Simulation summary

ScSrLiS3 in No. 11 was studied in r2SCAN, where its quadrupole coupling size (Sr) equals 16.2 MHz, its highest NQR line (Sr) equals 2.55 MHz, its field gradient Vzz (Sc) equals -1.44 ×10²¹ V/m², its field gradient's asymmetry (Sc) equals 0.59, its quadrupole coupling size (Sc) equals 7.68 MHz and its highest NQR line (Sc) equals 1.59 MHz. AlNi4La2Ge3 in No. 115 was studied in r2SCAN, where its quadrupole coupling size (Al) equals 6.74 MHz and its highest NQR line (Al) equals 2.02 MHz.